{"formula": "α-Al2O3", "sg": "R-3c", "case": "interstitial Ru, charge -1, spin 1/2, about C1 symmetry, nucleus: Ru with 4 O at 2.01 to 2.52 Å and 3 Al at 2.19 to 2.28 Å, part of the defect and with the most spin", "xc": "r²SCAN on HSE06 geometries", "remark": "transition-metal guests' couplings missed their lab check; this charge is never the stable one; the orbital term is left out, and may be large", "isotropic ¹⁰¹Ru hyperfine coupling a [MHz]": -82.5, "axial ¹⁰¹Ru hyperfine coupling b (A∥ = a + 2b) [MHz]": 22.3}
{"formula": "monoclinic ZrO2", "sg": "P21/c", "case": "Ru on Zr's site, charge 0, spin 1, about C1 symmetry, nucleus: Ru with 6 O at 1.89 to 2.17 Å, part of the defect and with the most spin", "xc": "HSE06", "remark": "transition-metal guests' couplings missed their lab check; the orbital term is left out, and may be large", "isotropic ¹⁰¹Ru hyperfine coupling a [MHz]": 74.4, "axial ¹⁰¹Ru hyperfine coupling b (A∥ = a + 2b) [MHz]": -20.1}